r²SCAN+rVV10 run on film of V(110) on orthorhombic BaTiO3(100), coincidence cell 2 (remark: this method failed a lab check: work of separation) finished: work per unit area to separate the interface into two free surfaces = 3.21 J/m^2
r²SCAN+rVV10 run on film of AlN(11-20) on cubic HfO2(110), coincidence cell 3 finished: work per unit area to separate the interface into two free surfaces = 2.08 J/m^2, shortest nearest-neighbor distance across the interface = 1.76 Å, interface dipole Δ = 1.65 eV